Calculated properties

With r²SCAN + SOC, we obtain for BiGaO3 [Cm] a valence-band spin splitting Δv of 18 meV, a valence-band spin-splitting constant of 0.35 eV Å, a SOC-induced conduction-band spin splitting of 22 meV and a conduction-band spin-splitting constant α of 0.40 eV Å.
With r²SCAN + SOC, we obtain for CuSe₂Y [P4̄2₁m, #113] a valence-band spin splitting Δv of 0.00 meV and a SOC-induced conduction-band spin splitting of 0.00 meV.
Calculations on As₂BaSe₆Te₂ [P1̄, #2] with r²SCAN + SOC yield a valence-band spin splitting Δv of 0.00 meV, a valence-band spin-splitting constant of 0.00 eV Å, a SOC-induced conduction-band spin splitting of 0.00 meV and a conduction-band spin-splitting constant α of 0.00 eV Å.
With r²SCAN + SOC, we obtain for Rb₂SeTe₃Y₂ [P3m1, #156] a valence-band spin splitting Δv of 0.00 meV and a SOC-induced conduction-band spin splitting of 0.00 meV.